Calculated properties

At the DSH level, CsAlTe2 (space group Immm) shows a calculated min. direct gap of 3.620 eV.

At the GW (G0W0@HSE06) level, monoclinic BaSn2O3 (space group No. 15) (2 GPa) shows a calculated min. direct gap of 2.796 eV and a median energy of optical excitations of 6.303 eV.

According to mBEEF, tetragonal CO2 (space group No. 136) has a calculated min. direct gap of 7.498 eV.

At the r2SCAN level, Cd2AuGaSe4 (space group I-42m) (on the lattice of Mg2AuGaSe4) shows a calculated min. direct gap of 0.366 eV.

At the HSE06 level, rhombohedral MgIn2SiO6 (space group No. 148) (keeping the MgY2SiO6 lattice) shows a calculated min. direct gap of 3.691 eV and a mh* (harmonic average over directions) of 2.055 m0.

According to HSE06+D3, monoclinic C9H10As2 (space group No. 4) has a calculated min. direct gap of 4.211 eV and a mh* (harmonic average over directions) of 4.540 m0.

At the GW (G0W0@PBEsol) level, cubic Sn3As4 (space group No. 215) (3 GPa) shows a calculated min. direct gap of 0.976 eV.

At the HSE06+D3(BJ) level, triclinic C3H6N8 (space group No. 2) (biaxially strained by -1% in the (001) plane) shows a calculated min. direct gap of 5.243 eV and a mh* (harmonic average over directions) of 2.509 m0.